amorphous InGaZnO₄ (a-InGaZnO₄), O atom (bonded to 2 In, 1 Ga and 1 Zn; 3.46 Å from the defect) at an O vacancy holding one H (charge +1; as H on metal; the missing O was bonded to 2 In, 1 Ga and 1 Zn; nearest metals Ga at 2.0 Å, In at 2.3 Å, Zn at 2.3 Å, In at 2.4 Å and Zn at 3.3 Å) / r²SCAN (remark: not checked against measurements; a learned potential made the glass; without the cell's charged background, about 0.2 eV higher per unit of positive charge; with the core hole its sign may differ) / initial-state O 1s binding energy relative to the average for oxygen in the defect-free film: 0.76 eV / initial-state ΔBE(O 1s) vs. the same atom without the defect: 0.14 eV
clean 2×1-reconstructed Si(001) with two top layers of Ge, reaction Si2H6(g) → SiH3* + SiH3* (dissociative adsorption; the two halves go to neighbouring atoms of two dimers in one row) at whichever two nearby dimer atoms give the lowest path (bare Ge and bare Ge), 2.36 nm² surface cell / HSE06-D3(BJ)//r²SCAN+rVV10 (remark: r2SCAN+rVV10 missed its lab check on barriers) / Ea (relative to the adsorbed state): 0.96 eV / relative energy of the transition state (zero = separated reactants): 0.22 eV / reverse reaction barrier: 2.07 eV / overall barrier height, largest energy difference between any state and a later, higher one: 0.96 eV